DFT results

crystal  symmetry  method  result
Sr<sub>6</sub>TeSe<sub>3</sub>S<sub>2</sub>  C2/m, no. 12  r²SCAN+rVV10  CBM effective mass 0.40 m₀
GaTeI  Pmn2<sub>1</sub>, no. 31  r²SCAN+rVV10  CB effective mass m<sub>n</sub>* within the layers 0.29 m₀; m<sub>e</sub>* (DOS) 0.64 m₀; CB effective density of states at 300 K 1.3e+19 per cm³; spacing of the two lowest CBs 0.00 eV; hole effective mass 0.78 m₀; in-plane effective mass of holes 0.52 m₀
C<sub>16</sub>H<sub>17</sub>IO<sub>3</sub>  P-1, no. 2  r²SCAN+rVV10  effective mass of holes at 27° to the a-axis 3.9 m₀; effective mass of holes in the [1−11] direction 8.1 m₀
Sm<sub>2</sub>Fe<sub>2</sub>O<sub>3</sub>Se<sub>2</sub>  I4/mmm, no. 139  r2SCAN meta-GGA  number of electrons in occupied 4p states per Se atom 4.9; mean energy of the filled selenium 4p states measured from the valence band edge -3.22 eV